When a neutral missing Cu atom (v_Cu) in GaCuGe2O6 in #146 (40-atom cell, from the pure elements) is calculated with DFT-LDA, the formation energy E_f is -0.53 eV.
We ran DFT (PBEsol) on a neutral Te antisite on the Zn site (Te_Zn) in ZnCd3SeTe3 in #160 (32-atom cell, from the pure elements) and found that its formation energy E_f is 2.20 eV.
We ran DFT (PBEsol) on a neutral Ta antisite on the Hf site (Ta_Hf) in Ta2HfC3 in #164 (48-atom cell, from the pure elements) and found that its formation energy E_f is 0.86 eV.
When a neutral missing In atom (v_In) (site 3 of 6) in In8TeSeS6 in #8 (32-atom cell, from the pure elements) is calculated with r2SCAN meta-GGA, the formation energy E_f is 3.78 eV.